First-principles data

According to LAK on r2SCAN geometries, 4H-SiC (P63mc) with V on 1.56% of the Si sites (7.6×10²⁰ cm⁻³) (periodic array of neutral dopants, site beside 4 C (quasi-cubic), at the undoped r2SCAN lattice, site symmetry m, no spin-orbit coupling) (remark: not checked against measurements; another form is close in energy, and other methods may prefer it) has a centroid of the minority-spin V d resonance in the conduction band, measured from the valence band maximum of 3.27 eV, a bottom of the minority-spin V d level in the conduction band above the valence band edge of 2.67 eV, an E$_{top}$ of the minority-spin V d conduction-band level − E$_{VBM}$ of 4.12 eV, an occupied fraction of the V d-derived minority-spin level inside the conduction band of 0.0 % and a V-projected weight of the minority-spin V d level within the conduction band of 63 %.